DFT results

formula & symmetry & case & functional & result & experiment \\
\hline
galena (lead(II) sulfide) & - & - & DFT-PBEsol & isotropic aggregate V$_P$ 3.672 km/s; polycrystalline transverse sound velocity 2.068 km/s; Debye temperature Θ$_D$ from the average sound velocity 232.5 K & longitudinal speed of sound 3.77 km/s (galena), transverse speed of sound 1910 m/s (NaCl type), Debye temperature 229 K (rock salt, 300 K) \\
vanadium iridium silicide (VIrSi$_2$) & Pmc2$_1$ & -1% biaxial strain in the (001) plane & DFT-PBEsol & density of states N(E) averaged over approximately E$_F$ ± 0.2 eV 0.517 states/eV per atom; E$_{strain}$ 2.370 meV per atom; average in-plane stress (σ$_{xx}$ + σ$_{yy}$)/2 (tensile > 0) -2.666 GPa & - \\
hafnium tantalum nickel silicide (Hf$_2$TaNi$_2$Si$_3$) & Cm & - & SevenNet-0 (machine-learned potential) & lowest optical-branch frequency at the BZ center (negative for an imaginary mode) 51.44 cm-1 & - \\
Hf3Si3N8 & P-6 & - & PET-OMat-S (machine-learned potential) & lowest optical-branch frequency at the BZ center (negative for an imaginary mode) -107.1 cm-1 & - \\